formula & space group & system & theory & remark & result \\
\hline
hexagonal Nb2FeCo3 & P6_3/mmc & - & PET-OMat-S (machine-learned potential) & - & enthalpy of formation -0.15 eV/atom \\
orthorhombic InS & Pnnm & +1.2% biaxial strain in the (100) plane & DFT-PBE & - & hole eff. mass (directional harmonic avg.) 0.607 m_0; strain energy 1.244 meV per atom; direction-averaged in-plane stress σ_ip (positive for tension) 0.632 GPa \\
Ni3Al5 & P4/mmm & +2% biaxial strain in the (001) plane & PET-MAD-S 1.6 (machine-learned potential) & - & V/N 12.8 Å³ per atom \\
orthorhombic Sr2Hf2SiCl5 & Immm & - & DFT-PBE & doubtful: it includes the strain energy of another functional's geometry & enthalpy of formation -1.74 eV/atom \\